First-principles data

1. gas-phase reaction Hf(CH3)2Cp2 + HOSiH2OSiH2OH → Hf(OSiH2OSiH2OH)(CH3)2Cp + CpH, path: direct proton transfer from the second OH; second reactant: a molecular model of a pair of neighbouring silanols; surface modeled: silica: PW6B95-D3(BJ)//ωB97X-D3(BJ) (remark: not checked against measurements; part of the path wasn't followed, so the barrier may be higher) relative enthalpy ΔH of the singlet TS in step 2 of 2 at 298 K (separated reactants as zero) 30.8 kJ mol⁻¹
2. the gas-phase ligand exchange ReCl5 + BH3 → ReHCl4 + BH2Cl: PBE0-D3(BJ)//ωB97X-D3(BJ) (ωB97X-V for some structures) (remark: not checked against measurements; strong spin-orbit coupling is left out) enthalpy of the transition state at 298 K relative to the separated reactants for step 1 of 2 on the triplet pathway -11.2 kJ mol⁻¹
3. the gas-phase ligand exchange Ir(hfac)(CO)2 + BH3 → IrH(CO)2 + BH2OC(CF3)(CHC(CF3)(O)), hfac: hexafluoroacetylacetonate: ωB97M-V//ωB97X-D3(BJ) (remark: not checked against measurements) relative enthalpy ΔH of the singlet TS in step 2 of 2 at 298 K (separated reactants as zero) -33.6 kJ mol⁻¹
4. PtCl₂(CO)₂ + GeH₄ → PtHCl(CO)₂ + GeH₃Cl (gas-phase ligand exchange): PBE0-D3(BJ)//ωB97X-D3(BJ) (remark: not checked against measurements) relative enthalpy ΔH of the singlet TS in step 2 of 2 at 298 K (separated reactants as zero) 93.9 kJ mol⁻¹
5. the gas-phase protolysis Ru(CH3)Cp(CO)2 + CH3OH → Ru(CH3O)Cp(CO)2 + CH4: r2SCAN-D4//ωB97X-D3(BJ) (remark: the same calculation in ωB97M-V missed its lab check on activation energies) relative enthalpy ΔH of the singlet TS in step 2 of 2 at 298 K (separated reactants as zero) 67.6 kJ mol⁻¹
6. formation of Rh(NH₂)₂Cl₃ from RhCl₃ and N₂H₄ by gas-phase oxidative addition: r2SCAN-D4//ωB97X-D3(BJ) (remark: the same calculation in ωB97M-V missed its lab check on activation energies; a ground state's spin is unsure; spin-contaminated) relative enthalpy ΔH of the singlet TS in step 2 of 2 at 298 K (separated reactants as zero) -61.7 kJ mol⁻¹
7. the gas-phase ligand exchange Cu(dmap)2 + SiH2Cl2 → CuH(dmap) + SiHCl2OCH(CH2N(CH3)2)(CH3), dmap: 1-dimethylamino-2-propoxide: ωB97M-V//ωB97X-D3(BJ) (remark: not checked against measurements) ΔH≠ at T = 298 K, doublet spin surface, step 1 of 2, relative to separated reactants -37.6 kJ mol⁻¹
8. reaction of Ta(NH<sub>2</sub>)Br<sub>4</sub> with NH<sub>3</sub> to form Ta(NH<sub>2</sub>)<sub>2</sub>Br<sub>3</sub> and HBr in the gas phase: r2SCAN-D4//ωB97X-D3(BJ) (remark: the same calculation in ωB97M-V missed its lab check on activation energies) relative enthalpy ΔH of the singlet TS in step 1 of 2 at 298 K (separated reactants as zero) 18.0 kJ mol⁻¹
9. gas-phase oxidative addition of CH<sub>4</sub> to Ru(CH<sub>2</sub>CHCH<sub>2</sub>)<sub>2</sub> to form RuH(CH<sub>2</sub>CHCH<sub>2</sub>)<sub>2</sub>(CH<sub>3</sub>): PBE0-D3(BJ)//ωB97X-D3(BJ) (remark: the same calculation in ωB97M-V missed its lab check on activation energies) relative enthalpy ΔH of the singlet TS in step 2 of 2 at 298 K (separated reactants as zero) 20.1 kJ mol⁻¹
10. Nb(OH)₃Cl₂ + H₂O → Nb(OH)₄Cl + HCl (gas-phase protonolysis): r2SCAN-D4//ωB97X-D3(BJ) (remark: the same calculation in ωB97M-V missed its lab check on activation energies; DFT didn't confirm the whole path) relative enthalpy ΔH of the singlet TS in step 1 of 2 at 298 K (separated reactants as zero) -9.1 kJ mol⁻¹
11. gas-phase formation of TaH<sub>2</sub>(CH<sub>3</sub>)Cl<sub>2</sub> and BH<sub>2</sub>CH<sub>3</sub> from TaH(CH<sub>3</sub>)<sub>2</sub>Cl<sub>2</sub> and BH<sub>3</sub> via ligand exchange: PBE0-D3(BJ)//ωB97X-D3(BJ) (remark: not checked against measurements) relative enthalpy ΔH of the singlet TS in step 2 of 2 at 298 K (separated reactants as zero) -124.1 kJ mol⁻¹
12. the gas-phase oxidative addition W(CO)5 + HBr → WHBr(CO)5: r2SCAN-D4//ωB97X-D3(BJ) (remark: the same calculation in ωB97M-V missed its lab check on activation energies; part of the path wasn't followed, so the barrier may be higher) relative enthalpy ΔH of the singlet TS in step 1 of 2 at 298 K (separated reactants as zero) -58.0 kJ mol⁻¹
13. gas-phase reaction Hf(MeCp)2(CH3)2 + HOSiH2OSiH2OH → Hf(OSiH2OSiH2OH)(MeCp)2(CH3) + CH4, path: direct proton transfer from the second OH; second reactant: a molecular model of a pair of neighbouring silanols; surface modeled: silica: PW6B95-D3(BJ)//ωB97X-D3(BJ) (remark: not checked against measurements) relative enthalpy ΔH of the singlet TS in step 2 of 2 at 298 K (separated reactants as zero) -142.3 kJ mol⁻¹
14. gas-phase formation of RhCl(CO)<sub>2</sub> and Si(CH<sub>2</sub>CHCH<sub>2</sub>)(CH<sub>3</sub>)<sub>3</sub> from Rh(CH<sub>2</sub>CHCH<sub>2</sub>)(CO)<sub>2</sub> and SiCl(CH<sub>3</sub>)<sub>3</sub> via ligand exchange: PW6B95-D3(BJ)//ωB97X-D3(BJ) (remark: not checked against measurements) relative enthalpy ΔH of the singlet TS in step 2 of 2 at 298 K (separated reactants as zero) 111.4 kJ mol⁻¹
15. reaction of PtF<sub>6</sub> with HCl to form PtClF<sub>5</sub> and HF in the gas phase: PBE0-D3(BJ)//ωB97X-D3(BJ) (remark: the same calculation in ωB97M-V missed its lab check on activation energies; strong spin-orbit coupling is left out) enthalpy of the transition state at 298 K relative to the separated reactants for step 2 of 2 on the triplet pathway 5.4 kJ mol⁻¹
16. reaction of RhF<sub>6</sub> with CH<sub>3</sub>CH<sub>2</sub>OH to form Rh(CH<sub>3</sub>CH<sub>2</sub>O)F<sub>5</sub> and HF in the gas phase: PBE0-D3(BJ)//ωB97X-D3(BJ) (remark: the same calculation in ωB97M-V missed its lab check on activation energies; spin-contaminated) ΔH≠ at T = 298 K, doublet spin surface, step 2 of 2, relative to separated reactants 53.4 kJ mol⁻¹
17. WH(O)₂Cl + AlH₃ → WH₂(O)₂ + AlH₂Cl (gas-phase ligand exchange): PW6B95-D3(BJ)//ωB97X-D3(BJ) (remark: not checked against measurements) relative enthalpy ΔH of the singlet TS in step 1 of 2 at 298 K (separated reactants as zero) -88.4 kJ mol⁻¹
18. gas-phase reaction Zr(N(CH<sub>3</sub>)<sub>2</sub>)4 + BH<sub>3</sub> → ZrH(N(CH<sub>3</sub>)<sub>2</sub>)3 + BH<sub>2</sub>N(CH<sub>3</sub>)<sub>2</sub>: PBE0-D3(BJ)//ωB97X-D3(BJ) (remark: not checked against measurements; a lower saddle may exist) relative enthalpy ΔH of the singlet TS in step 2 of 2 at 298 K (separated reactants as zero) -91.2 kJ mol⁻¹
19. formation of RhH(SiCl₃)Cl(PF₃) from RhCl(PF₃) and SiHCl₃ by gas-phase oxidative addition: r2SCAN-D4//ωB97X-D3(BJ) (remark: the same calculation in ωB97M-V missed its lab check on activation energies) enthalpy of the transition state at 298 K relative to the separated reactants for step 2 of 2 on the triplet pathway -16.7 kJ mol⁻¹
20. reaction of W(NH<sub>2</sub>)<sub>2</sub>Cl<sub>4</sub> with NH<sub>3</sub> to form W(NH<sub>2</sub>)<sub>3</sub>Cl<sub>3</sub> and HCl in the gas phase: CCSD(T)//ωB97X-D3(BJ) (remark: the same calculation in ωB97M-V missed its lab check on activation energies; its basis overbinds saddles with such heavy atoms, so the barrier is probably too low) relative enthalpy ΔH of the singlet TS in step 2 of 2 at 298 K (separated reactants as zero) 9.9 kJ mol⁻¹
21. gas-phase formation of In(CH<sub>3</sub>)<sub>2</sub>Cl and Ti(CH<sub>3</sub>)Cl<sub>3</sub> from In(CH<sub>3</sub>)<sub>3</sub> and TiCl<sub>4</sub> via ligand exchange: ωB97M-V//ωB97X-D3(BJ) (remark: not checked against measurements; part of the path wasn't followed, so the barrier may be higher) singlet TS enthalpy at 298 K with respect to the isolated reactants 1.4 kJ mol⁻¹
22. gas-phase protolysis MoCp2Cl2 + HI → MoCpCl2I + CpH: PW6B95-D3(BJ)//ωB97X-D3(BJ) (remark: the same calculation in ωB97M-V missed its lab check on activation energies) enthalpy of the transition state at 298 K relative to the separated reactants for step 1 of 2 on the triplet pathway 129.9 kJ mol⁻¹
23. the gas-phase protolysis Ir(hfac)(CO)2 + HI → IrI(CO)2 + Hhfac, Hhfac: hexafluoroacetylacetone (enol), hfac: hexafluoroacetylacetonate: ωB97M-V//ωB97X-D3(BJ) (remark: this method missed its lab check on activation energies; a far lower saddle may exist) relative enthalpy ΔH of the singlet TS in step 1 of 2 at 298 K (separated reactants as zero) 30.8 kJ mol⁻¹
24. gas-phase reaction CoCp(CO)2 + Si(OCH3)(OSiH3)3 → Co(CH3O)(CO)2 + Si(OSiH3)3(cyclo[CHCHCHCHCH]), second reactant: a molecular model of a methoxy group; surface modeled: silica: r2SCAN-D4//ωB97X-D3(BJ) (remark: not checked against measurements) relative enthalpy ΔH of the singlet TS in step 2 of 2 at 298 K (separated reactants as zero) 235.7 kJ mol⁻¹